{"formula": "BCCr4", "sg": "I422", "xc": "TPSS", "DOS within ~0.4 eV of EF [states/eV per atom]": 0.834}
{"formula": "CaIn2Ga2", "sg": "I4/mmm", "case": "neutral In-on-Ga antisite, 25-atom cell", "xc": "PBEsol", "DOS within ~0.4 eV of EF [states/eV per atom]": 0.308}
{"formula": "Hf3Pd3Zn2", "sg": "P63/mcm", "case": "In dopant on a Pd site, substitution level 1/12", "xc": "r²SCAN-L", "DOS within ~0.4 eV of EF [states/eV per atom]": 0.577}
{"formula": "Ga12Sc3Zr", "sg": "P4/mmm", "case": "neutral vacancy on the Ga sublattice (site 2 of 5), cell size N_atoms = 32", "xc": "SOGGA", "remark": "doubtful", "DOS within ~0.4 eV of EF [states/eV per atom]": 0.354}
{"formula": "C2GaMo2Ti", "sg": "P63/mmc", "case": "Zn dopant on a Ga site, substitution level 1/8", "xc": "r2SCAN", "DOS within ~0.4 eV of EF [states/eV per atom]": 0.401}
{"formula": "GdOSn", "sg": "P4/nmm", "case": "neutral vacancy on the Gd sublattice, cell size N_atoms = 24", "xc": "r²SCAN+SOC", "remark": "doubtful", "DOS within ~0.4 eV of EF [states/eV per atom]": 0.293}
{"formula": "ZrAu", "sg": "P4/nmm", "case": "Pd substituting for Au, 1 in 16", "xc": "HSE06", "DOS within ~0.4 eV of EF [states/eV per atom]": 0.430}
{"formula": "Al3NiPt2", "sg": "P-4m2", "xc": "PBEsol", "DOS within ~0.4 eV of EF [states/eV per atom]": 0.507}